r²SCAN predicts that MnFe3Al4 (I4/mmm) has a mean surface energy of the equilibrium shape of 1.783 J/m², a share of the equilibrium shape on its main form of face of 47 %, a flatness of the equilibrium shape of 1.05, an elongation of the equilibrium shape of 1, a sphericity of the equilibrium shape of 0.95 and a formation energy of a 5 nm particle of -0.025 eV per atom. r²SCAN predicts that Ti$_{16}$C$_5$N$_3$ (R$\bar{3}$m, no. 166) has a mean surface energy of the equilibrium shape of 2.069 J/m², a flatness of the equilibrium shape of 1, an elongation of the equilibrium shape of 1.03 and a formation energy of a 5 nm particle of -0.756 eV per atom. r²SCAN predicts that rock-salt YAs (Fm$\bar{3}$m, no. 225) has a mean surface energy of the equilibrium shape of 0.742 J/m², a share of the equilibrium shape on its main form of face of 100 %, a flatness of the equilibrium shape of 1, an elongation of the equilibrium shape of 1, a sphericity of the equilibrium shape of 0.81 and a formation energy of a 5 nm particle of -1.646 eV per atom. r²SCAN predicts that the tantalum silicide Ta$_2$Si (Pnma, no. 62) has a mean surface energy of the equilibrium shape of 2.578 J/m², a share of the equilibrium shape on its main form of face of 34 %, a flatness of the equilibrium shape of 1.03, an elongation of the equilibrium shape of 1, a sphericity of the equilibrium shape of 0.94 and a formation energy of a 5 nm particle of -0.250 eV per atom.